* I atom transfer from adsorbed AlHI to the Al-terminated θ-CuAl2(001) surface, leaving AlH*: harmonic transition-state theory on optB88-vdW//rev-vdW-DF2 (remark: the same calculation in rev-vdW-DF2 missed its lab check on barriers) log10 of the forward rate constant in s⁻¹ (200 °C) 10.8, log10 of the forward rate constant in s⁻¹ (300 °C) 11.0, log10 of the forward rate constant in s⁻¹ (400 °C) 11.2, log10 of the backward rate constant in s⁻¹ (300 °C, per site at unit coverages) 10.6